Calculated properties

DFT-HSE06 run on MgAsN (Pnma) finished: calculated electronic band gap = 1.64 eV
DFT-r2SCAN run on HfCuGe (Pnma) finished: calculated electronic band gap = 0.00 eV
DFT-PBE run on tetragonal potassium chlorostannate (P4/mnc) finished: calculated min. direct gap = 2.69 eV
r2SCAN+rVV10 run on Bi1 Cl6 Lu1 (Amm2) finished: formation energy = -1.91 eV/atom
PBEsol+DMFT at 600 K with a fixed double counting, paramagnetic run on Al1 Co4 Fe2 Si1 (P4/mmm), double counting: fixed, kelvin: 600 finished: gap in the paramagnetic DMFT spectral function = 0.0 eV, largest persistent on-site moment along one axis in the paramagnetic DMFT solution = 2.5 μB, max. local √⟨m_z²⟩ (DMFT) = 2.75 μB
r2SCAN+rVV10 run on B1 Se2 Zr2 (P-3m1) finished: density = 5.65 g/cm3, formation energy with respect to competing phases = 377 meV atom⁻¹, cohesive energy Ec = 5.80 eV/atom, DOS at the Fermi level = 0.38 per eV per atom
DFT-r2SCAN run on Y2Co2IrB6 (Cmmm) finished: B0 = 217 GPa
r2SCAN+rVV10 run on K3 S4 Ta1 (I-43m) finished: formation energy = -1.45 eV/atom
DFT-r2SCAN run on Li2 Mg1 Ni4 O8 (C2/m) (remark: the magnetic order is undecided) finished: total magnetic moment per atom = 0.27 μ_B/atom
DFT-r2SCAN run on B6 Sc1 Ti1 W2 (I4_1md) finished: formation energy = -0.76 eV/atom
r2SCAN+U+rVV10 run on manganese(I) bromide (R-3m) finished: average volume per atom = 24.8 Å³/atom
DFT-r2SCAN run on Br1 I1 V1 (Pca2_1) finished: average volume per atom = 28.2 Å³/atom
r2SCAN+rVV10 run on Al1 Mn4 Y3 Zn1 (C2/m) finished: maximum local magnetic moment = 3.85 μB, magnetic polarization J = 0.44 T, spin polarization ratio at the Fermi energy (absolute value) = 3 %, energy gain of the FM state over the most stable alternative spin configuration = -106.5 meV per magnetic atom
r2SCAN+D4 run on tellurium(IV) oxide (P2_12_12_1) finished: formation energy = -1.10 eV/atom; vs lab value: TeO2 (P41212): formation enthalpy -1.123 eV/atom (298 K)
r2SCAN+U run on F6 Nb1 V1 (R-3) finished: maximum local magnetic moment = 2.16 μB, magnetic polarization J = 0.31 T, energy gain of the FM state over the most stable alternative spin configuration = 1 meV per magnetic atom
DFT-PBE run on S10 Ti9 (P-6m2) finished: formation energy = -1.44 eV/atom
DFT-r2SCAN run on Ba2FeSnO6 (P4mm) finished: maximum local magnetic moment = 3.15 μB, magnetic polarization J = 0.35 T, spin polarization ratio at the Fermi energy (absolute value) = 100 %, energy gain of the FM state over the most stable alternative spin configuration = 9 meV per magnetic atom
r2SCAN+rVV10 run on silver hexachlororhenate(IV) (R-3) finished: density = 5.04 g/cm3, formation energy with respect to competing phases = -30 meV atom⁻¹, cohesive energy Ec = 3.30 eV/atom
DFT-r2SCAN run on Cd1 Na2 O4 Si1 (Pmn2_1) finished: density = 3.83 g/cm3, formation energy with respect to competing phases = 16 meV atom⁻¹, cohesive energy Ec = 4.62 eV/atom
DFT-PBE run on barium calcium tungsten oxide (C2/m) finished: formation energy = -2.81 eV/atom
DFT-HSE06 run on KSi2N3 (P21/c) finished: calculated min. direct gap = 4.51 eV
DFT-PBE run on C1 Fe2 Si1 U1 (Cmcm) finished: average volume per atom = 12.9 Å³/atom
DFT-r2SCAN run on F6 Na2 Ru1 (P-31m) finished: B0 = 49 GPa
DFT-PBE run on Gd3 O8 Rb3 Tl2 (R3m) finished: formation energy = -2.11 eV/atom